Calculated properties

[ωB97X-D3(BJ)] gaseous FeCpMe(CO)2⁺, doublet, cation of: dicarbonyl(cyclopentadienyl)(methyl)iron: shortest Fe–C bond length (central atom to ligand) = 1.854 Å, longest Fe(center)–C(ligand) distance = 2.164 Å, smallest carbon–iron–carbon angle = 84 °, widest C–Fe–C angle = 94 °, smallest C–Fe–Cp bond angle = 125 °, largest C–Fe–Cp(centroid) angle = 126 °